Computed values

Within DFT-r2SCAN, ZrCo5B2 (Immm, No. 71) is found to have a bulk modulus of 212 GPa.
Cs2KTmF6 (Fm-3m, No. 225) was studied in DFT-r2SCAN, where its electron density of states mass equals 0.47 m_e, its effective density of conduction states at 300 K equals 8.2e+18 per cm³, its distance to the next conduction band equals 1.08 eV, its hole mass equals 12 m_e, its hole density of states mass equals 31 m_e and its effective density of valence states at 300 K equals 4.3e+21 per cm³.
Within DFT-r2SCAN, Sc4Mg3Al (P4/mmm, No. 123) is found to have a nearest neighbours (Sc–Al) of 2.97 Å and a nearest neighbours (Sc–Mg) of 3.08 Å.
Within DFT-r2SCAN, Mg12Pd5Ga2 (C2/m, No. 12) is found to have a states at the Fermi level per eV per atom of its element (Pd 4d) of 0.14, a states at the Fermi level per eV per atom of its element (Ga 4s) of 0.057 and a states at the Fermi level per eV per atom of its element (Ga 4p) of 0.59.
Within r2SCAN shifted to the HSE06 gap with spin–orbit coupling, K2Mg2BiSb (P4mm, No. 99) is found to have a refractive index at 589 nm (across c) of 3.57 and a refractive index at 589 nm (along c) of 3.39.
C16H13BrN4O4S (P-1, No. 2) was studied in r2SCAN+rVV10, where its mean Bader charge (C) equals 0.13 e, its mean Bader charge (H) equals 0.10 e, its mean Bader charge (O) equals -0.94 e, its mean Bader charge (N) equals -0.67 e, its mean Bader charge (S) equals 3.15 e and its mean Bader charge (Br) equals -0.09 e.
Mn2V2O7 (P21/c) was studied in r2SCAN+U, where its electron density of states mass equals 8.0 m_e, its effective density of conduction states at 300 K equals 5.6e+20 per cm³, its distance to the next conduction band of its spin equals 0.00 eV, its hole mass equals 7.3 m_e, its hole density of states mass equals 5.8 m_e and its effective density of valence states at 300 K equals 3.5e+20 per cm³.
MgHf2CoIr2Al2 (P-4m2) was studied in DFT-r2SCAN, where its energy of formation equals -0.76 eV/atom.
C16H8O8Th (C2/c, No. 15) was studied in r2SCAN+rVV10, where its shear modulus equals 9.2 GPa, its Young's modulus equals 24.7 GPa, its Poisson ratio equals 0.34, its density equals 2.15 g/cm³, its hydrostatic bulk modulus equals 18.0 GPa and its universal anisotropy index equals 22.
SrZn2Sn2 (C2/m, No. 12) was studied in DFT-r2SCAN, where its elastic constant (C11) equals 83.2 GPa, its elastic constant (C12) equals 31.2 GPa, its elastic constant (C13) equals 33.7 GPa, its elastic constant (C22) equals 116 GPa, its elastic constant (C23) equals 24.9 GPa and its elastic constant (C33) equals 93.0 GPa.
LaGaPoO6 (P-31c, No. 163) was studied in DFT-r2SCAN, where its quadrupole coupling size (Ga) equals 3.72 MHz, its highest NQR line (Ga) equals 1.86 MHz, its field gradient Vzz (Po) equals 6.64 ×10²¹ V/m², its field gradient's asymmetry (Po) equals 0.00, its field gradient Vzz (O) equals 10.4 ×10²¹ V/m² and its field gradient's asymmetry (O) equals 0.62.
CdAt2 (R-3m, No. 166) was studied in r2SCAN+rVV10, where its mean Bader basin volume (Cd) equals 19.9 Å³ and its mean Bader basin volume (At) equals 48.1 Å³.
V4SnSiC2 (P-6m2) was studied in DFT-r2SCAN, where its permittivity at 633 nm (ε1) equals 3.4 and its permittivity at 633 nm (ε2) equals 19.
Within DFT-r2SCAN, ScIrPdGa (I-4m2, No. 119) is found to have a colour CIELAB (L*) of 75, a colour CIELAB (a*) of 5, a colour CIELAB (b*) of 1 and a colour CIELAB (C*) of 5.
Ti2VO2(PO4)2 (P21/c, No. 14) was studied in r2SCAN+U, where its hole mass (at 11° from a) equals 30 m_e and its hole mass (along b) equals 31 m_e.
Within DFT-r2SCAN, NaLi2Bi3S6 (C2/m, No. 12) is found to have an energy above hull of 6 meV/atom, a cohesive energy of 3.25 eV/atom, a density of 5.29 g/cm³ and a formation energy with spin-orbit coupling of -0.763 eV/atom.
Within DFT-r2SCAN, Cu3Au2 (Immm, No. 71) is found to have a resistivity times mean free path along worst axis of 9.74 ×10⁻¹⁶ Ω m².
Within r2SCAN+rVV10, Cu2PuBr6 (P21/c, No. 14) is found to have a hole mass (along b) of 7.0 m_e, a hole mass (along c) of 12 m_e and a hole mass (normal to the bc plane) of 19 m_e.
Sr2CuAu4Sn3 (P-4m2) was studied in DFT-r2SCAN, where its volume equals 23.9 Å³/atom.
half-Heusler HfRhSb was studied in r2SCAN with spin–orbit coupling, where its valence split off energy equals 0.054 eV, its valence spin splitting equals 11 meV, its conduction spin splitting equals 0.00 meV and its conduction spin splitting coefficient α equals 0.11 eV Å.
Within DFT-r2SCAN, Ca2RhIn3 (P63/mmc, No. 194) is found to have a shear modulus of 37.8 GPa, a Young's modulus of 95.2 GPa, a Poisson ratio of 0.26, a density of 6.27 g/cm³, a hydrostatic bulk modulus of 65.2 GPa and a universal anisotropy index of 0.16.
Within r2SCAN shifted to the HSE06 gap, BaBi(SeO3)2Cl (Cmc21, No. 36) is found to have an onset of direct absorption at 1 per μm of 5.14 eV, a theoretical onset above band gap of 0.10 eV, an onset of direct absorption at 10 per μm of 5.46 eV, a direct absorption at 589 nm of 0.00 per μm and an efficiency of an ideal solar cell 0.5 μm thick by direct absorption of 0.0 %.
Within DFT-r2SCAN, alpha-molybdenum digermanide is found to have a field gradient Vzz (Mo) of -7.16 ×10²¹ V/m², a field gradient's asymmetry (Mo) of 0.12, a quadrupole coupling size (Mo) of 3.81 MHz and a highest NQR line (Mo) of 1.14 MHz.
CaAgSeF (P4/nmm, No. 129) was studied in DFT-r2SCAN, where its electrons per atom (filled shells, Ag 4d) equals 9.9, its band centre from the valence band top (filled shells, Ag 4d) equals -3.71 eV, its electrons per atom (filled shells, Se 4p) equals 5.1, its band centre from the valence band top (filled shells, Se 4p) equals -2.18 eV, its electrons per atom (filled shells, F 2p) equals 5.8 and its band centre from the valence band top (filled shells, F 2p) equals -5.68 eV.